{"compound": "AlB2-type scandium diboride(10-11) slab", "system": "4.3 Å film", "method": "HSE06", "DOS near E_F (about ±0.2 eV) [states/eV per atom]": 0.336}
{"compound": "Pd6Ge2S", "space_group": "P31m, trigonal", "system": "neutral Pd monovacancy (V_Pd) (4-fold site), 27-atom cell", "method": "HISS", "DOS near E_F (about ±0.4 eV) [states/eV per atom]": 0.300}
{"compound": "Hf2MoN3", "space_group": "P-6m2", "system": "neutral N vacancy (site 2 of 3), 48-atom cell, from the pure elements", "method": "r²SCAN+D3(BJ)", "remark": "doubtful: it includes the strain energy of another functional's geometry", "ΔE_f [eV]": 1.26}
{"compound": "WS2O", "space_group": "P6/mmm, hexagonal", "method": "vdW-DF2", "remark": "doubtful: it includes the strain energy of another functional's geometry", "formation energy referenced to the P6/mmm phases of WO3 and WS3 [meV per atom]": -33.92}